Calculated properties

r²SCAN+rVV10 gives the band of the O-H stretch of weakly hydrogen-bonded OH bonded to Si (the higher in wavenumber of 2 such; one mode per cell) at the reacting site after the step O-MoOCl3* + NH3 → O-MoOCl2(NH2)* + HCl (earlier: MoOCl4 binds at O-H and loses Cl as HCl) on α-cristobalite SiO2(101) surface with 4.9 single silanol groups per nm² (simulation cell of 1.6 nm²) (remark: such values missed their lab check in r2SCAN+rVV10; the product may have lower forms; rough for a hydrogen-bonded group) an anharmonic wavenumber (Morse estimate) of 3594 cm-1. r²SCAN ΔSCF on r²SCAN+rVV10 geometries predicts that a C atom (bonded to 3 H and C; one of 4 alike) of intact adsorbed SiH2(NEt2)2 on clean (100) surface of MgO (at a coverage of 0.57/nm²) (remark: its lab check passed, but had no case like this) has a core-level C 1s binding energy (from the vacuum level of the adsorbate-free surface, calibrated to one measured line) of 289.49 eV. PBE0-D3(BJ)/SMD//B3LYP-D4 gives Si nitride Si-N bond cleavage by HF2⁻ (SiF3-NHSiH3 cluster, aqueous phase) (microsolvated by 6 extra waters, 1 mol/L etchant, associative route) (remark: this method missed its lab check) a Gibbs energy of the fourth transition state relative to the separated reactants (Si-F forms, 25 °C) of 21.7 kJ/mol, a Gibbs energy of the fourth intermediate relative to the separated reactants (adduct, 25 °C) of -40.4 kJ/mol, a Gibbs energy of the fifth transition state relative to the separated reactants (Si-N breaks and H transfer, 25 °C) of -15.9 kJ/mol and a Gibbs energy of the product complex relative to the separated reactants (25 °C) of -46.7 kJ/mol. HSE06 (relaxed in HSE06) gives a-In-Sn-Zn-O (In:Sn:Zn = 1:1:1) containing an H_i defect (averaged across sites) (remark: a learned potential made the glass; not checked against measurements; the RPA puts such levels lower in energy) a transition level below conduction band (+1/-1, counting only the hydride at -1) of -1.19 eV. r²SCAN-D4//ωB97X-D3(BJ) predicts that the reactant complex of the gas-phase abstraction Pt(CH3)2(CO)2 + CH3 → Pt(CH2)(CH3)(CO)2 + CH4 (doublet) (remark: not checked against measurements) has an enthalpy at 298 K relative to the separated reactants of -21.8 kJ/mol. r2SCAN predicts that an O atom (bonded to 2 In and 2 Ga; 2.58 Å from the defect) at an O vacancy (charge +2; the missing O was bonded to 1 In and 2 Ga; nearest metals Ga at 2.1 Å, Ga at 2.2 Å, In at 2.9 Å, In at 3.3 Å and Ga at 3.4 Å) in a-InGaO (In:Ga = 1:2) (remark: not checked against measurements; a learned potential made the glass; without the cell's charged background, about 0.2 eV higher per unit of positive charge; with the core hole its sign may differ) has an initial-state O 1s binding-energy shift (relative to its element's mean in the defect-free film) of 0.41 eV and an initial-state O 1s binding-energy shift (relative to the same atom without the defect) of 0.28 eV. r²SCAN+rVV10 with HSE06 band edges gives an Ag(Ga) center in GaSb (under the most favourable growth conditions for the dopant, Δμ_Ag = 0 eV and Δμ_Ga = -0.42 eV relative to the elemental phases) (remark: an unsure finite-size correction; not checked against measurements) a formation energy with Fermi level at valence band top (charge 0) of 1.48 eV, a formation energy with Fermi level at valence band top (charge -1) of 1.65 eV, a formation energy with Fermi level at valence band top (charge -2) of 2.01 eV and a formation energy with Fermi level in mid gap of 1.13 eV. PBEsol + non-self-consistent spin-orbit coupling on rescaled r²SCAN geometries predicts that PtAl2 (Fm-3m) (remark: not checked against measurements) has a bulk ballistic conductance per area at 300 K (along [100]) of 0.869 ×10¹⁵ S/m². optB88-vdW on rev-vdW-DF2 geometries predicts that an ordered monolayer of the thiol C2H6S (R-SH → RS* + ½ H2, R = ethyl) on bare (110) surface of RuAl (packing density 3.99 molecules/nm², 1 per supercell) (remark: this kind of calculation missed its lab check; r2SCAN+rVV10's magnetism here may be an artefact; such changes were mostly too negative; noisy by about 0.05 eV) has a change in work function on coating of -1.22 eV. rev-vdW-DF2 predicts that an adatom of oxygen on the (100)-oriented rhodium surface (oxygen in the energetically favored site, area density 1.7 nm⁻²) has a height of O above the clean surface's top atoms of 1.03 Å, a distance from O to the nearest Rh of 2.14 Å and a Bader charge of O of -0.80 e. HSE06 predicts that As(N)-Fe(Ga) in GaN (ground-state configuration in each charge state) (remark: not checked against measurements) has a transition level above the valence band top at a hydrostatic volume change of -1.5% (0/-1) of 2.674 eV, a transition level above the valence band top at a hydrostatic volume change of +1.5% (0/-1) of 2.623 eV, a transition level above the valence band top at -2% biaxial strain in the (001) plane (0/-1) of 2.622 eV, a transition level above the valence band top at +2% biaxial strain in the (001) plane (0/-1) of 2.511 eV, a transition level above the valence band top at -1% strain under uniaxial stress along [100] in the most favourable orientation (0/-1) of 2.603 eV and a transition level above the valence band top at +1% strain under uniaxial stress along [100] in the most favourable orientation (0/-1) of 2.607 eV. r²SCAN+rVV10 gives a neutral Si atom on C's site in H-covered diamond(110) (1.07 nm² cell) a Bader charge of the Si atom (in the top atomic layer) of 2.92 e, a Bader charge of the Si atom (in the second atomic layer) of 3.03 e, a Bader charge of the Si atom (in the third atomic layer) of 3.06 e, a Bader charge of the Si atom (in the fourth atomic layer) of 3.07 e and a Bader charge of the Si atom (in the fifth atomic layer) of 3.07 e. r²SCAN+rVV10//rev-vdW-DF2 predicts that the surface reaction AlH(CH3)2(ads) → Al(CH3)2(ads) + H(ads) on Al/Ir-terminated IrAl(110) initially covered with CH3 at 7.8 per nm² (A = 1.02 nm²) (remark: the same calculation in rev-vdW-DF2 missed its lab check on clean surfaces' barriers; the surface itself rearranges; the layer rearranges into a higher form than its reference, and a lower one may exist; the clean surface was searched harder than the layer; it binds differently on the clean surface; the clean surface's value is doubtful) has an energy of the transition state less that on the clean surface, both relative to the gas of 2.68 eV. r²SCAN on r²SCAN+rVV10 geometries predicts that a C atom (in C4H10N; bonded to 2 H, N and C; one of 2 alike) of reacted SiH2(NEt2)2 (split into C4H12NSi (on Si) and C4H10N (on Si)) on pristine p(2×2)-reconstructed Si(100) with buckled dimers (at a coverage of 0.42/nm²) (remark: other products may be lower) has a Bader charge of C (ground state) of 0.42 e, a Bader charge of C (with the core hole, counting its charge) of -0.75 e, an adsorbate's gain of Bader electrons with the core hole (which overstates the charge transfer) of 0.27 and a range of the initial-state C 1s shifts over the like atoms (highest less lowest) of 0.16 eV. r2SCAN gives cubic rocksalt (B1) GaN with beryllium and tin substituting 12.5% and 12.5% of the cations, respectively (cell and ions relaxed to zero stress, single Ga36Be6Sn6N48 SQS cell) (remark: the same calculation in r2SCAN+rVV10 missed its lab check) an energy relative to the wurtzite phase of 797.1 meV per formula unit. binary-encounter-Bethe (BEB) theory on G0W0 levels//ωB97X-D3(BJ) predicts that gaseous Pt(CO)2(NCMe) (name: (acetonitrile)dicarbonylplatinum) (remark: not checked against measurements) has a total electron-impact ionization cross section at 10 eV of 0.259 Å², a total electron-impact ionization cross section at 12 eV of 1.27 Å², a total electron-impact ionization cross section at 15 eV of 3.03 Å², a total electron-impact ionization cross section at 20 eV of 6.79 Å², a total electron-impact ionization cross section at 30 eV of 12.7 Å² and a total electron-impact ionization cross section at 50 eV of 17.9 Å².